Simulation summary

According to HSE06, an Al atom (bonded to 3 O at 1.74 to 1.77 Å and 1 N at 1.81 Å; bonded to the added N; 0.3 Å into the amorphous InGa3Zn2O8 from the interface) at an O vacancy with added NH (charge 0; 0.6 Å into the amorphous Al2O3 from the interface) in a stack of amorphous Al$_{2}$O$_{3}$ on an amorphous InGa$_{3}$Zn$_{2}$O$_{8}$ substrate (remark: one small model of the interface; includes a wider rearrangement of the stack) has a ground-state IAO charge of Al of 1.25 e.
According to r2SCAN+rVV10, (Si, C)-codoped zb-Al$_{0.75}$Sc$_{0.25}$N (Si on 2.08% of cation sites, C on 2.08% of anion sites) (zero stress, one Al$_{35}$Sc$_{12}$SiCN$_{47}$ special quasirandom structure (SQS)) (remark: not checked against measurements) has a cell parameter a of 4.489 Å.
According to r2SCAN+rVV10, the reaction H2O → OH* + H* (dissociative adsorption) on bare (110) face of rutile TiO$_{2}$ (1.15 nm² simulation cell) (remark: this method missed its lab check on barriers; sensitive to the slab's thickness) has a forward reaction barrier from the adsorbed state of 0.21 eV, a relative energy of the transition state (zero = separated reactants) of -0.92 eV and an activation energy for the back reaction of 0.32 eV.
At the RPBE ΔSCF on r2SCAN+rVV10 geometries level, a C atom (bonded to 2 H, N and C; C-N 1.47 Å, C-C 1.52 Å; one of 3 alike) of intact adsorbed Zr(NEtMe)4 on pristine iridium (111) substrate (adsorbate coverage of 0.63 per nm²) (remark: its lab check passed, but had no case like this) shows a C 1s core-level binding energy (CLBE, Fermi-level reference, aligned to one measured peak) of 284.66 eV.
According to PBEsol ΔSCF on r2SCAN+rVV10 geometries, a Cl atom (in AlCl2; bonded to Al) of the adsorbed product of the step AlCl3 → AlCl2* + Cl* on pristine tantalum (110) substrate (adsorbate coverage of 0.81 per nm²) (remark: its lab check passed, but had no case like this; the product may have lower forms; a charge-transfer final state, so the main line may lie higher) has a Cl 2p3/2 core-level binding energy (CLBE, Fermi-level reference, aligned to one measured peak) of 198.77 eV.
According to r2SCAN molecular dynamics, one impact of a neutral 25 eV Kr atom on amorphous SiO$_{2}$ slab bearing 1.4 free OH groups per square nanometer (incident along the normal, aimed at a point 0.1 Å from the highest Si atom, on a line that passes 1.28 Å from O at the top and 1.96 Å from H 0.1 Å above the top, slab at 0 K, depths below the host's highest atom, negative above it) (remark: one trajectory, not a mean; a learned potential made the glass) has a distance from the projectile to the nearest atom at 1.3 fs of 3.45 Å, a distance from the projectile to the nearest atom at 10.3 fs of 2.83 Å, a distance from the projectile to the nearest atom at 19.3 fs of 2.30 Å, a distance from the projectile to the nearest atom at 28.3 fs of 2.07 Å, a distance from the projectile to the nearest atom at 40.3 fs of 1.77 Å and a distance from the projectile to the nearest atom at 80.8 fs of 2.69 Å.
At the HSE06 at r2SCAN's lattice level, a Mg–Ti defect pair (Mg$_{Si}$–Ti$_{Si}$) in 4H-CSi [P6$_{3}$mc, #186] (4H polytype, charge 0, C1 symmetry, local vibrational mode: the 2nd highest of 4, mostly of atoms other than the defect's Mg, in a phonon gap) (remark: its lab check passed, but had no case like this; the ground state's spin is unsure) shows a harmonic wavenumber ν̃ of 675 1/cm.
According to DD-RSH-CAM, Nb incorporated on the Mg sublattice (Nb$_{Mg}$) in MgSe$_{2}$Zn [P$\bar{4}$m2, #115] (alloy with ordered site occupancies) has an emission linewidth at 300 K for electron capture by the +2 charge state of 0.37 eV.